Simulation summary

PET-OMat-S (machine-learned potential) gives In3W (Fm-3m, cubic) (remark: doubtful: the cell and its end members may not have kept one structure) a ΔE_mix vs. Im-3m W and Im-3m In of 889.6 meV per atom.